[PBEsol] Sr2MgTe3 (P-3m1): effective mass of electrons = 0.35 m_e
[rev-vdW-DF2] CF5NS2 (P-1): effective mass of electrons = 2.79 m_e